Simulation summary

The (001) surface of Ca2CoTeO6 (P21/c) (ending in Ca2O2 over 2 O and, on the other side, ending in 2 O over CoTe) was studied in r²SCAN+U, where its average surface energy of the two slab faces equals 1.42 J m⁻², its position of filled surface states above the valence band edge equals 0.38 eV, its unoccupied surface-state position below the conduction band edge equals 1.51 eV and its mean surface stress (f_xx + f_yy)/2 (tension positive) equals 1.1 N/m.
Within DFT (r2SCAN), the (001) surface of Zn2SnGeN4 (I-4) (ending in Zn (out of ZnSn) over 2 N and, on the other side, ending in Sn (out of ZnSn) over 2 N) is found to have an average surface energy of the two slab faces of 2.72 J m⁻² and a mean surface stress (f_xx + f_yy)/2 (tension positive) of 0.9 N/m.
Within DFT (r2SCAN), the (10-11) surface of CaCu5 (P6/mmm) (ending in Cu over Cu and Cu and, on the other side, ending in CaCu2 over Cu) is found to have an average surface energy of the two slab faces of 1.42 J m⁻² and a mean surface stress (f_xx + f_yy)/2 (tension positive) of 1.3 N/m.
rhombohedral Ba7PdB6O18(10-11) surface (R-3) (top layer B, then O and, on the other side, top layer Ba, then 2 O) was studied in DFT (r2SCAN), where its average surface energy of the two slab faces equals 0.76 J m⁻², its position of filled surface states above the valence band edge equals 0.45 eV, its unoccupied surface-state position below the conduction band edge equals 0.21 eV and its mean surface stress (f_xx + f_yy)/2 (tension positive) equals 0.5 N/m.